First-principles data

CsS₂ in Cm | r²SCAN+rVV10 | ΔEf: -0.84 eV/atom
NbIO6 in P21/c | r²SCAN+D4 | ΔEf: -1.37 eV/atom
BaAg₂Si₂ in I4/mmm | GGA-PBE | ΔEf: -0.27 eV/atom
Ti₂InN in P6₃/mmc | r²SCAN+rVV10 | ΔEf: -1.26 eV/atom
NaSb(BO₃)₂ in R-3 | r²SCAN | ΔEf: -2.20 eV/atom
NaAg₂BiCl₆ in R-3 | r²SCAN+rVV10 | ΔEf: -1.17 eV/atom
Ti₂CuAl₅ in P4/mmm | r²SCAN | ΔEf: -0.44 eV/atom
BaMgF₄ in Cmc2₁ | r²SCAN | ΔEf: -4.02 eV/atom
Be2GaAsTe2 in Imm2 | r²SCAN+rVV10 | ΔEf: -0.43 eV/atom
SrCoN in Cmcm | r²SCAN+rVV10 | ΔEf: -0.58 eV/atom
fcc Cu | r²SCAN | ΔEf: 0.00 eV/atom
Pd3In5 in R-3m | r²SCAN | ΔEf: -0.51 eV/atom
PdTlPbBi in Cmc2₁, no spin | r²SCAN+rVV10 | ΔEf: -0.13 eV/atom
tetragonal ZrOS in P4/nmm | r²SCAN+D4 | ΔEf: -2.82 eV/atom
monoclinic Pb3(PO4)2 in C2/c | vdW-DF3-opt2 | ΔEf: -2.02 eV/atom [expt.: formation enthalpy = -2594 kJ/mol (298.15 K)]
AcRu₄B₄ in P4₂/n | r²SCAN | ΔEf: -0.47 eV/atom
PuFeC2 in Amm2 | r²SCAN | ΔEf: -0.13 eV/atom
ordered CsAgI₀.₅Br₁.₅ in Amm2 | r²SCAN+rVV10 | ΔEf: -1.20 eV/atom
AcIr in Cmcm | GGA-PBE | ΔEf: -0.56 eV/atom
LiSnIO₆ in P312 | r²SCAN+rVV10 | ΔEf: -1.19 eV/atom
BiB3O6 in P-1 | r²SCAN | ΔEf: -2.26 eV/atom
ZnAlSbI in P-3m1 | r²SCAN+D4 | ΔEf: -0.27 eV/atom
Sr4AsCl5 in Immm | r²SCAN+rVV10 | ΔEf: -2.53 eV/atom
AcZrTa5W3 in P4/nmm | r²SCAN | ΔEf: 0.02 eV/atom